{"compound": "rhombohedral CaGeF6", "space_group": "R-3", "method": "HSE06", "calculated band gap [eV]": 9.0}
{"compound": "monoclinic LiSrYSe3", "space_group": "C2/m", "method": "HSE06", "calculated band gap [eV]": 2.1}